Simulation summary

We ran EAM (force field) on MoNi (Pmma) (on the lattice of MoPt) (remark: without LO-TO splitting) and found that its maximum zone-center phonon frequency (no LO-TO splitting) is 159 cm^-1. We ran r2SCAN+D3(BJ) on 1T-hafnium(IV) telluride (P3̄m1, no. 164) and found that its V/N is 30.8 Å3/atom. When Mg2ZnO3 (I4/mmm) is calculated with HSEsol, the calculated lowest direct bandgap is 5.088 eV. When Sc₂AsTe (R3̄m, no. 166) is calculated with r²SCAN, the V/N is 22.9 Å3/atom. When TiAuGa (F-43m) (-3.6% biaxial strain in the (001) plane) is calculated with r²SCAN, the E_strain is 21.66 meV/atom and the average in-plane stress (tensile positive) is -5.088 GPa. When Ca2BiBr (R-3m) is calculated with PET-MAD-S 1.6 (machine-learned potential) (remark: without LO-TO splitting), the maximum zone-center phonon frequency (no LO-TO splitting) is 205 cm^-1. When AlPtSi (F4̄3m, no. 216) (at the lattice parameters of PtGaSi) is calculated with r²SCAN, the room-temperature resistivity is 10.4 μΩ·cm. When ZnSr₃O (Pm3̄m, no. 221) is calculated with MACE-MPA-0 (machine-learned potential), the lowest q = 0 optical phonon frequency ν_opt (minus sign if imaginary) is 54.04 cm^-1.